Computed values

- gaseous BaMe, name: methylbarium: ωB97X-D3(BJ) Ba partial atomic charge (Hirshfeld) 0.46 e, Hirshfeld charge of the methyl ligand -0.46 e, Hirshfeld spin population on the Ba atom 0.97, spin population on the CH₃ ligand from Hirshfeld analysis 0.03
- gaseous BaI, name: barium monoiodide: ωB97X-D3(BJ) (remark: the neutral has a lower form) Ba partial atomic charge (Hirshfeld) 0.40 e, I partial atomic charge (Hirshfeld) -0.40 e, Hirshfeld spin population on the Ba atom 0.97, Hirshfeld spin population on the I atom 0.03
- gaseous BaCl⁺, singlet, cation of: barium monochloride: ωB97X-D3(BJ) Ba partial atomic charge (Hirshfeld) 1.34 e, Cl partial atomic charge (Hirshfeld) -0.34 e
- gaseous Ba(OH), name: hydroxobarium: ωB97X-D3(BJ) Ba partial atomic charge (Hirshfeld) 0.43 e, net Hirshfeld charge of the hydroxide ligand -0.43 e, Hirshfeld spin population on the Ba atom 0.99, Hirshfeld spin population on the hydroxo ligand 0.01